Simulation summary

At the ωB97M-V//PBE0-D3(BJ) level, the gas-phase reaction WOCl4(PH3) → WOCl4 + PH3 (remark: this method missed its lab check) shows a reaction Gibbs free energy at 298 K and 1 bar of -1 kJ/mol, a reaction Gibbs free energy at 500 K and 1 bar of -30 kJ/mol and a reaction Gibbs free energy at 700 K and 1 bar of -58 kJ/mol.